Q: What does PBEsol give for InAl3Sb4 (indium aluminum antimonide) (Pmm2) (-1.5% biaxial strain in the (100) plane)?
A: The calculated band gap Eg is 0.7 eV.

Task: estimate the HSE06@PBE result for GaAlSe3 (gallium aluminum selenide) (Cm).
Answer: calculated band gap Eg 1.4 eV

Task: estimate the r²SCAN+SOC result for PtCdSeTe (P4/mmm).
Answer: calculated band gap Eg 0.0 eV

Q: What does revPBE give for GaScN2 (gallium scandium nitride) (C2/m)?
A: The calculated band gap Eg is 1.2 eV.

Task: estimate the PBEsol result for ScBN2 (P3m1).
Answer: calculated band gap Eg 1.9 eV

Q: What does HSE06@PBE give for GaAlN2 (gallium aluminum nitride) (P3m1) (+0.5% uniaxial strain along [1-100])?
A: The calculated band gap Eg is 4.2 eV.

Q: What does PBE+D3(BJ) give for wurtzite GaN (P63mc)?
A: The calculated band gap Eg is 1.8 eV.
Experimentally, GaN (P63mc) has a band gap of 3.4 eV (hexagonal).

Task: estimate the r²SCAN result for 14H-SiC (at 2.5 GPa).
Answer: calculated band gap Eg 2.2 eV
Experimentally, SiC (4H, P63mc) at ambient pressure has a band gap of 3.27 eV (indirect, exciton gap).

Task: estimate the RPBE result for Ir2B3 (iridium boride) (C2/m) (-1.5% uniaxial strain along [001]).
Answer: calculated band gap Eg 0.0 eV

Task: estimate the GW (G0W0 from PBE) result for zincblende SiGe (+1.8% shear strain between [110] and [001]).
Answer: calculated band gap Eg 0.9 eV
Experiment gives Si0.5Ge0.5 (alloy, amorphous) an optical gap of 1.45 eV (film, hydrogenated a-Si,Ge:H, about 50 at.% Ge, glow discharge, Tauc plot).

Q: What does LDA give for Ta5MoC3N3 (P3m1) (-1% uniaxial strain along [11-20])?
A: The calculated band gap Eg is 0.0 eV.

Task: estimate the PBE0@PBE result for CaMgTe4 (calcium magnesium telluride) (P21/c).
Answer: calculated band gap Eg 2.8 eV

Q: What does PBE0@PBE give for AlB4N3As2 (Cm)?
A: The calculated band gap Eg is 1.9 eV.

Task: estimate the PBE result for trigonal Te (+0.75% biaxial strain in the (0001) plane) (remark: doubtful: the gap is so narrow that the bands may be crossed or inverted).
Answer: calculated band gap Eg 0.1 eV
Measurements on unstrained Te (P3121) find a band gap of 0.33 eV (298 K).

Q: What does GW (G0W0 from PBEsol) give for Ga2Al2PAs3 (P-4m2)?
A: The calculated band gap Eg is 1.7 eV.

Task: estimate the PBEsol result for InNaO (indium sodium oxide) (P4/mmm) (+2.25% biaxial strain in the (110) plane).
Answer: calculated band gap Eg 0.0 eV